harmonic transition-state theory on optB88-vdW//rev-vdW-DF2 predicts that the reaction of adsorbed MoCl5 with adsorbed B to give adsorbed MoCl4 and adsorbed BCl on Mo(321) pre-covered with 16.2 B atoms per nm² (cell cross-section 1.11 nm^2) (remark: the same calculation in rev-vdW-DF2 missed its lab check on clean surfaces' barriers; it may split as it lands; the search may have missed a lower arrangement of the layer; may be too fast, as any rise to the separated fragments isn't counted) has a log10 of the forward rate constant in s⁻¹ at 200 °C, per site at unit coverages of 6.3, a log10 of the forward rate constant in s⁻¹ at 300 °C, per site at unit coverages of 7.5 and a log10 of the forward rate constant in s⁻¹ at 400 °C, per site at unit coverages of 8.4. harmonic transition-state theory on RPBE//rev-vdW-DF2 predicts that the reaction (CH3)2NNH2* → N(CH3)2* + NH2* on Ru(0001) precovered with 1.9 (MeCp) per nm² (1.59 nm² cell) (remark: may be too fast, as any rise to the separated fragments isn't counted; the reactant is unbound in this method, so this means little) has a base-10 logarithm of the forward reaction rate constant in s⁻¹ at 200 °C of 10.2, a base-10 logarithm of the forward reaction rate constant in s⁻¹ at 300 °C of 10.8 and a base-10 logarithm of the forward reaction rate constant in s⁻¹ at 400 °C of 11.2. harmonic transition-state theory on rev-vdW-DF2 gives Ir(acac)(CO)2_ad → Ir(CH3C(O)CC(CH3)O)(CO)2_ad + H_ad on iridium (111) bearing 7.4 preadsorbed O per nm² (1.61 nm² cell, acac: acetylacetonate) (remark: this method missed its lab check on clean surfaces' barriers; the barrier may be far too high, as the path may not begin at the reactant's lowest pose; may be too fast, as any rise to the separated fragments isn't counted) a base-10 logarithm of the forward reaction rate constant in s⁻¹ at 200 °C of -3.1, a base-10 logarithm of the forward reaction rate constant in s⁻¹ at 300 °C of -0.4 and a base-10 logarithm of the forward reaction rate constant in s⁻¹ at 400 °C of 1.5. harmonic transition-state theory on optB88-vdW//rev-vdW-DF2 gives the reaction Rh(cyclo[CCH2CH2CHCHCH2CH2CH])(acac)* → Rh(acac)* + cyclo[CCH2CH2CHCHCH2CH2CH]* on Rh(100) (acac: acetylacetonate) (remark: the same calculation in rev-vdW-DF2 missed its lab check on barriers; a much lower path may exist; DFT didn't follow the whole path) a base-10 logarithm of the forward reaction rate constant in s⁻¹ at 200 °C of -0.6, a base-10 logarithm of the forward reaction rate constant in s⁻¹ at 300 °C of 1.9, a base-10 logarithm of the forward reaction rate constant in s⁻¹ at 400 °C of 3.7 and a 300 °C reverse rate constant per site at unit coverages, log10(k/s⁻¹) of 4.0.